triclinic As2 Ca1 O8 Zn2 (space group P-1, no. 2) | DFT (r2SCAN) | B_0 59 GPa
trigonal AgNiGaF6 (silver nickel gallium fluoride) (space group P-31c, no. 163) | r2SCAN+U | shear modulus of elasticity 18.7 GPa | Young's modulus of elasticity 50.8 GPa | Poisson coefficient 0.36 | D_calc 4.79 g/cc | B 51.7 GPa | universal anisotropy index (5G_V/G_R + K_V/K_R − 6) 1.3